Crystal & Symmetry & System & Functional & Remark & Defect formation energy [eV] \\
\hline
monoclinic Cd$_{3}$In$_{2}$GeO$_{8}$ & #8 & $\mathrm{Li_{i}}^{0}$, 28-site supercell, all Δμ = 0 relative to the elemental phases & MACE-MPA-0 (machine-learned potential) & - & -1.5 \\
trigonal TiMo$_{3}$Se$_{2}$Te$_{6}$ & #156 & $\mathrm{Vac_{Se}}^{0}$ (next to 3 Mo), 36-site supercell, all Δμ = 0 relative to the elemental phases & rev-vdW-DF2 & - & 3.2 \\
tetragonal RbTlClBr & #123 & $\mathrm{Rb_{i}}^{0}$, 32-site supercell, all Δμ = 0 relative to the elemental phases & MS0 & doubtful: it includes the strain energy of another functional's geometry & 0.5 \\
monoclinic GaAl$_{2}$As$_{3}$ & #6 & $\mathrm{Vac_{Ga}}^{0}$ (site 1 of 2), 24-site supercell, all Δμ = 0 relative to the elemental phases & PBEsol & doubtful & 3.4 \\
monoclinic Y$_{4}$AgSeS$_{2}$ & #10 & $\mathrm{Ag_{Se}}^{0}$, 32-site supercell, all Δμ = 0 relative to the elemental phases & r2SCAN & - & 3.8 \\
orthorhombic Bi$_{3}$InS$_{6}$ & #36 & $\mathrm{Bi_{In}}^{0}$, 40-site supercell, all Δμ = 0 relative to the elemental phases & LDA & doubtful: it includes the strain energy of another functional's geometry & 1.2 \\
MgRuNiGa & Pmmm & neutral H interstitial, 32-atom cell, from the pure elements & PET-OMat-S (machine-learned potential) & - & 0.0 \\
In4Se3S & Pmm2 & neutral S-on-Se antisite (site 3 of 3), 32-atom cell, from the pure elements & r2SCAN+D4 & - & -0.2 \\
rhombohedral CdHg$_{3}$Zn$_{3}$Te$_{7}$ & #160 & $\mathrm{Vac_{Hg}}^{0}$ (site 3 of 3), 42-site supercell, all Δμ = 0 relative to the elemental phases & MS1 & doubtful: it includes the strain energy of another functional's geometry & 1.7 \\
tetragonal Fe$_{2}$Ge$_{3}$ & #116 & $\mathrm{Vac_{Ge}}^{0}$ (4-fold site), supercell of 40 atoms, under germanium-rich conditions & SOGGA & doubtful: it includes the strain energy of another functional's geometry & 3.5 \\
monoclinic InGa$_{3}$Al$_{2}$P$_{6}$ & #5 & $\mathrm{In_{Al}}^{0}$, 36-site supercell, all Δμ = 0 relative to the elemental phases & BEEF-vdW & doubtful: it includes the strain energy of another functional's geometry & 1.2 \\
monoclinic InGa$_{5}$AlSb$_{7}$ & #8 & $\mathrm{Vac_{Sb}}^{0}$ (site 5 of 7), 42-site supercell, all Δμ = 0 relative to the elemental phases & PBEsol & doubtful: it relaxed to a cell whose proportions differ from the given one's by over 8% & 1.6 \\
trigonal Cd$_{4}$HgZnSe$_{6}$ & #156 & $\mathrm{Se_{i}}^{0}$, 48-site supercell, all Δμ = 0 relative to the elemental phases & r2SCAN & - & 1.4 \\
AgS2 & Pa-3 & neutral S vacancy, 24-atom cell, S-rich & LDA & - & 1.6 \\
tetragonal Ag$_{3}$Al & #123 & $\mathrm{Vac_{Al}}^{0}$, supercell of 32 atoms, under aluminum-rich conditions & MACE-MPA-0 (machine-learned potential) & - & 0.4 \\
orthorhombic Si$_{2}$GeSn & #40 & $\mathrm{Vac_{Si}}^{0}$ (next to 1 Ge and 3 Si), 32-site supercell, all Δμ = 0 relative to the elemental phases & rev-vdW-DF2 & doubtful: it includes the strain energy of another functional's geometry & -1.0 \\